- Ca2LaNbO6 [R3], +2% biaxial strain in the (0001) plane: r²SCAN static ε_r 23.4; vs measured: unstrained Ca2LaNbO6 (P21/c): static permittivity = 20.6 (ceramic, at 9.4 GHz)
- ZnCd2Se3 [P3m1], -2% uniaxial strain along [0001]: PBEsol+U strain energy per atom 2.363 meV atom⁻¹, uniaxial stress (tension positive) -1.413 GPa